Calculated properties

- amorphous TiO$_2$ slab with a surface OH density of 4.1 nm⁻² after a single ligand exchange between (NtBu)2(NMe2)2Mo and O-H* giving O-Mo(NtBu)2(NMe2)* and Me2NH, reaction Mo(NtBu)2(NMe2)* + H2 → MoH(NtBu)(NHtBu)(NMe2)* (with further changes of bonds), 1.46 nm² cell, gas at 10 Pa: transition-state theory on rev-vdW-DF2//r2SCAN+rVV10 (remark: not checked against measurements; one patch of a glass that a learned potential made; other bonds change too; the precursor's own reaction is doubtful; with estimated vibrations) log10 of the rate constant of the reaction from the adsorbed state in s⁻¹ (250 °C) 5.5
- clean Cu(111), reaction Hf(MeCp)2Me2 → C14H19Hf* + H* (by C-H scission; Hf(MeCp)2Me2 = dimethylbis(methylcyclopentadienyl)hafnium), 1.48 nm² cell: RPBE//r2SCAN+rVV10 (remark: not checked against measurements) reaction energy (from the separated reactants to the adsorbed products) 1.71 eV
- amorphous HfO$_2$ with 6.7 OH per 100 Å² of surface, HfCl4 adsorbed on a full inhibitor layer of FC6H4NH2 (bound by FC6H4NH2 + OH* → C6H5NF* + H2O; 3.3 per nm²), less one molecule per cell,, 1.19 nm² cell: HSE06-D3(BJ)//r2SCAN+rVV10 (remark: not checked against measurements; includes a rearrangement of the surface; one patch of a glass that a learned potential made) molecular adsorption energy (negative if bound) -3.02 eV
- Cu2O(100) with 5.6 bridging OH per nm² (a model of copper's native oxide), carrying the product of Ru(C6H6)(chd) → C12H13Ru* + H* (by C-H scission, and then H2O leaves to the gas, taking the surface's OH with it), H2 adsorbed, 1.43 nm² cell: r2SCAN+rVV10 (remark: not checked against measurements; the precursor's own reaction is doubtful) molecular adsorption energy (negative if bound) -0.10 eV
- amorphous SiO2 with 4.1 OH per nm², reaction [C6H5O3P]H* + Ru(EtCp)2 → [C6H5O3P]Ru(EtCp)* + EtCpH (Ru(EtCp)2 = bis(ethylcyclopentadienyl)ruthenium) at a full inhibitor layer of phenylphosphonic acid (bound by PhPO3H2 + OH* → PC6H6O3* + H2O; 3.4 per nm²), less one molecule per cell,, 1.45 nm² cell: HSE06-D3(BJ)//r2SCAN+rVV10 (remark: not checked against measurements; an unconfirmed saddle; one patch of a glass that a learned potential made; the slab has a lower form) transition-state energy (relative to the separated reactants) 1.94 eV, activation barrier (from the adsorbed state) 2.87 eV
- pristine TiN(100), reaction NiCp2 → C10H9Ni* + H* (by C-H scission, with the H going to the surface's N; NiCp2 = bis(cyclopentadienyl)nickel), 1.16 nm² cell: r2SCAN+rVV10 H-N distance at the transition state (a bond that the reaction forms) 1.36 Å, C-H distance at the transition state (a bond that the reaction breaks) 1.41 Å, lower bound on the transition state's imaginary frequency 1249 cm-1
- amorphous Si$_3$N$_4$ surface with 4.3 NH$_2$ nm⁻² and 4.3 NH nm⁻², reaction N-H* + Ru(EtCp)2 → N-Ru(EtCp)* + EtCpH (Ru(EtCp)2 = bis(ethylcyclopentadienyl)ruthenium) at a full inhibitor layer of octylphosphonic acid (bound by OctPO3H2 + NH2* → PC8H18O3* + NH3; 4.3 per nm²), less one molecule per cell,, 1.16 nm² cell: optB88-vdW//r2SCAN+rVV10 (remark: not checked against measurements; from a constrained structure, not a true saddle; its edge-sharing tetrahedra may be unusually reactive; one patch of a glass that a learned potential made; the reference layer relaxed to a lower form; the slab has a lower form) transition-state energy (relative to the separated reactants) 6.04 eV, activation barrier (from the adsorbed state) 6.89 eV, shift of the transition-state energy by the inhibitor (inhibited less uninhibited surface, each at its best site) 4.74 eV
- disordered RuO2 layer on Ru(0001), with 3.8 OH per nm² (a model of ruthenium's native oxide), reaction O-H* + Ru(acac)3 → O-Ru(acac)2* + Hacac (Ru(acac)3 = tris(acetylacetonato)ruthenium), 1.57 nm² cell, gas at 10 Pa: transition-state theory on rev-vdW-DF2//r2SCAN+rVV10 (remark: this method missed its lab check on sticking probabilities; its electronic state is in doubt; one patch of a glass that a learned potential made) log10 of the net rate per site in s⁻¹, ignoring competing reactions (150 °C) -2.8, log10 of the net rate per site in s⁻¹, ignoring competing reactions (250 °C) -3.1, log10 of the net rate per site in s⁻¹, ignoring competing reactions (350 °C) -3.3, log10 of the net rate per site in s⁻¹, ignoring competing reactions (450 °C) -3.4
- bare Ru(0001), reaction CoCp2 → Co(C5H5)* + C5H5* (CoCp2 = bis(cyclopentadienyl)cobalt) at a full inhibitor layer of butanethiol (bound by BuSH → C4H9S* + ½ H2; 5.7 per nm²), 1.57 nm² cell: optB88-vdW//r2SCAN+rVV10 (remark: not checked against measurements; from a constrained structure, not a true saddle; the inhibitors move aside, over an unknown barrier) transition-state energy (relative to the separated reactants) 4.27 eV, activation barrier (from the adsorbed state) 5.03 eV, shift of the transition-state energy by the inhibitor (inhibited less uninhibited surface, each at its best site) 5.26 eV
- amorphous MoO$_3$, OH coverage 4.1 nm⁻² (native MoOx model), tricarbonyl(trimethylenemethane)ruthenium adsorbed on a full inhibitor layer of bis(dimethylamino)dimethylsilane (bound by SiMe2(NMe2)2 + H* → SiC4H12N* + C2H7N; 2.0 per nm²), less one molecule per cell,, 1.46 nm² cell: transition-state theory on r2SCAN+rVV10 (remark: not checked against measurements; one patch of a glass that a learned potential made; the reference layer relaxed to a lower form; with estimated vibrations) Arrhenius activation energy of molecular desorption (250 °C) 0.75 eV, log10 of the prefactor of molecular desorption in s⁻¹ (250 °C) 17.6, log10 of the rate constant of molecular desorption in s⁻¹ (150 °C) 8.6, log10 of the rate constant of molecular desorption in s⁻¹ (250 °C) 10.3, log10 of the rate constant of molecular desorption in s⁻¹ (350 °C) 11.5
- bare Si-Co-Si-terminated CoSi$_2$(111) surface, reaction [C4H9S]* + HfCl4 → Cl* + [C4H9S]HfCl3 at a full inhibitor layer of butanethiol (bound by BuSH → C4H9S* + H*; 3.6 per nm²), 1.10 nm² cell, gas at 10 Pa: transition-state theory on r2SCAN+rVV10 (remark: not checked against measurements; from a constrained structure, not a true saddle; with estimated vibrations) log10 of the net rate per site in s⁻¹, ignoring competing reactions (150 °C) -4.3, log10 of the net rate per site in s⁻¹, ignoring competing reactions (250 °C) -3.1, log10 of the net rate per site in s⁻¹, ignoring competing reactions (350 °C) -2.5
- hydroxylated (0001) surface of hexagonal La$_2$O$_3$ with 10.0 OH groups per nm², reaction Ru(tmm)(CO)3 → Ru(tmm)(CO)2* + CO (Ru(tmm)(CO)3 = tricarbonyl(trimethylenemethane)ruthenium) at a full inhibitor layer of aniline (bound by aniline + OH* → C6H6N* + H2O; 3.3 per nm²), 1.20 nm² cell, gas at 10 Pa: transition-state theory on HSE06-D3(BJ)//r2SCAN+rVV10 (remark: not checked against measurements; from a constrained structure, not a true saddle; the slab has a lower form; the surface has many forms, and lower ones may exist; with estimated vibrations) log10 of the rate constant of the reaction from the adsorbed state in s⁻¹ (250 °C) -23.7
- bare Co(0001), bis(cyclopentadienyl)cobalt adsorbed on a full inhibitor layer of acetic acid (bound by AcOH → C2H3O2* + ½ H2; 6.8 per nm²), 1.47 nm² cell: r2SCAN+rVV10 (remark: not checked against measurements) molecular adsorption energy (negative if bound) -0.35 eV
- NiSi(010) without adsorbates, in the Pnma convention that takes b as the shortest axis, reaction MoO2Cl2 → MoOCl2* + O* at a full inhibitor layer of butanethiol (bound by BuSH → C4H9S* + H*; 4.4 per nm²), less one molecule per cell,, 1.13 nm² cell, gas at 10 Pa: transition-state theory on r2SCAN+rVV10 (remark: not checked against measurements; from a constrained structure, not a true saddle; the rate leaves out the wait in a deeper state, so may be far too fast; the reference layer relaxed to a lower form; the slab has a lower form; the top may be a constrained point on the way into the layer; with estimated vibrations) log10 of the net rate per site in s⁻¹, ignoring competing reactions (250 °C) 2.0, log10 of the net rate per site in s⁻¹, ignoring competing reactions (400 °C) 1.5, log10 of the net rate per site in s⁻¹, ignoring competing reactions (550 °C) 1.0
- clean Pt(111), reaction MoCl5 → MoCl4* + Cl* at a full inhibitor layer of pyridine (bound by pyridine → C5H4N* + ½ H2; 4.2 per nm²), 1.67 nm² cell: r2SCAN+rVV10 reacting Mo-Cl distance at the transition state 3.34 Å, reacting Cl-Pt distance at the transition state 3.70 Å
- Si(100)(2×1) saturated with one NH$_2$/H pair per dimer (all NH$_2$ on one side of the row), reaction [C4H9S]* + Ru(EtCp)2 → EtCp* + [C4H9S]Ru(EtCp) (Ru(EtCp)2 = bis(ethylcyclopentadienyl)ruthenium) at a full inhibitor layer of butanethiol (bound by BuSH + NH2* → C4H9S* + NH3; 3.4 per nm²), 1.18 nm² cell, gas at 10 Pa: transition-state theory on HSE06-D3(BJ)//r2SCAN+rVV10 (remark: not checked against measurements; from a constrained structure, not a true saddle; with estimated vibrations) log10 of the rate constant of the reaction from the adsorbed state in s⁻¹ (250 °C) -39.6